{"formula": "amorphous In-Ga-Zn-O (In:Ga:Zn = 1:1:2)", "case": "In atom (bonded to 6 O at 2.13 to 2.23 Å), melt-quench model no. 4, without defects", "xc": "LAK on r2SCAN geometries", "remark": "such values missed their lab check, which had only other elements; a learned potential made the glass", "quadrupole coupling C_Q of ¹¹⁵In [MHz]": -72}